Simulation summary

| Crystal | System | Method | Remark | Segregation energy from the film's middle (negative if favorable) [eV per Be] |
|---|---|---|---|---|
| vacuum-separated HfO2 (101) slab containing 6 cation planes and constructed from the tetragonal structure (space group P42/nmc) | indices referred to a 3.6 × 3.6 × 5.2 Å cell, clean surfaces, 1 Be substituting for Hf and 1 O vacancy per 45 Å² surface cell, dopants in the top cation layer | r2SCAN+rVV10 | this method missed its lab check; the doped film is only metastable; the doped film is only metastable with the dopants in the middle | -2.099 |